Calculated properties

compound  symmetry  case  method  calculated VBM–CBM gap [eV]
InNSc2Y  P4/mmm, No. 123  uniaxially strained by -0.75% along [110]  LDA  0.00
ZrTi5O3  P31m  -  HSE06  0.00
AuPtSc  I4mm, No. 107  -  PBEsol  0.00
Al2CaCu4  I4/mmm, No. 139  -  HSE06  0.00